{"compound": "copper (Cu)", "space_group": "Fm-3m", "system": "atomic bromine adsorbed on the (111) surface, unreconstructed vicinal (332) surface, close-packed B-type steps (triangular microfacet), terrace width 11.7 Å, one Br atom per 7.6 Å of step length", "method": "GGA-PBEsol", "remark": "the same calculation in r2SCAN+rVV10 missed its lab check", "step-edge binding energy E_b (most favourable terrace site to most favourable step site, positive for attraction to the step) [eV]": 0.25, "change in step energy per unit length on moving Br from the terrace to the step [meV/Å]": -33, "log₁₀ of the step/terrace Boltzmann population ratio per site at 25 °C (lowest-energy site of each, dilute limit)": 4.3, "log₁₀ of the step/terrace Boltzmann population ratio per site at 200 °C (lowest-energy site of each, dilute limit)": 2.7, "log₁₀ of the step/terrace Boltzmann population ratio per site at 400 °C (lowest-energy site of each, dilute limit)": 1.9}